{"compound": "α-quartz SiO2(0001) with 9.7 geminal silanols per nm²", "system": "surface O atom (bonded to H and Si, and to Zr of the adsorbate; donating an H bond to O; 0.1 Å above the adsorbate-free surface's top heavy atom; one of 2 alike) beside intact adsorbed ZrCl4, coverage 0.70 per nm²", "method": "r2SCAN+rVV10", "O–H bond length [angstrom]": 0.99, "O–Si bond length [angstrom]": 1.67, "length of the O-Zr bond to the adsorbed species [angstrom]": 2.33, "H···acceptor distance of the hydrogen bond donated to O [angstrom]": 1.95}